Q: What does r2SCAN+rVV10 give for LiLa2HO3 in Immm?
A: The theoretical band gap is 2.32 eV.

Task: estimate the Boltzmann equation in PET-MAD, on a structure that the potential relaxed and DFT didn't result for RbAgCdTe2 in Pnma (temperature: 300).
Answer: share of the lattice thermal conductivity that is tunnelling between modes at 300 K by the Boltzmann equation in a learned potential 25 %, share of the heat-carrying phonons' scattering that is by four-phonon collisions at 300 K by the Boltzmann equation in a learned potential 14 % and free path beyond which half of the heat is carried at 300 K by the Boltzmann equation in a learned potential 9.5 nm

Task: estimate the PBEsol result for Li5AuN2 in P-3m1 (element: Li).
Answer: field gradient Vzz at Li -0.576 10²¹ V/m², asymmetry η of the gradient at Li 0.00, quadrupole coupling of ⁷Li 0.558 MHz and quadrupole resonance frequency of ⁷Li 0.279 MHz

Task: estimate the r2SCAN, of the electrons alone, at long wavelengths result for RbAuS2 in P4/mbm.
Answer: birefringence 1.032 and refractive index 2.419

Task: estimate the r2SCAN+rVV10 result for CaHg2Pt3O6 in P-3m1.
Answer: volume 14.6 Å³ per atom

Q: What does r2SCAN give for LiPd2H2 in P-3m1?
A: The density is 7.51 g/cm³ and the states at Fermi level is 0.197 per eV per atom.

Q: What does r2SCAN+rVV10 give for CaHfBr6 in R-3?
A: The change of the mean refractive index with pressure is 35.19 10⁻³ per GPa, the largest stress-optic coefficient is 6.07 per TPa, the largest acousto-optic figure of merit for longitudinal sound is 35.7 10⁻¹⁵ s³/kg and the largest Brillouin figure n⁷p²/ρv is 452.3 10⁻⁹ m² s/kg.

Task: estimate the r2SCAN result for TaFeAs in F-43m.
Answer: energy of formation -0.37 eV per atom